Calculated properties

crystal, case, functional, remark, quadrupole coupling C_Q of ¹⁷O [MHz], field-gradient asymmetry η
amorphous In-Ga oxide (In:Ga = 2:1), "O atom (bonded to 2 In and 2 Ga at 1.92 to 2.17 Å), defect-free, quenched sample 4", r2SCAN meta-GGA, such values missed their lab check; a learned potential made the glass, -2.42, 0.56